Calculated properties

r2SCAN+rVV10 run on short-circuited SrNbO3/KNbO3/SrNbO3 (001) capacitor with a tetragonal P4mm film and SrO-terminated electrodes, 17 cation planes thick, ending in NbO2, cubic perovskite SrNbO3 strained to fit the film, started as one domain, polarity named as it started, at the interface that the polarization points away from (remark: not checked against measurements; the film split into two opposed domains, so its polarization and field are only means) finished: Nb(film)–Sr(electrode) contacts per unit interface area = 25.4 per nm², shortest contact distance between film Nb and electrode Sr atoms = 3.45 Å, interatomic distance averaged over Nb(film)···Sr(electrode) contacts = 3.45 Å, K(film)–Sr(electrode) contacts per unit interface area = 6.3 per nm², shortest contact distance between film K and electrode Sr atoms = 4.06 Å, interatomic distance averaged over K(film)···Sr(electrode) contacts = 4.06 Å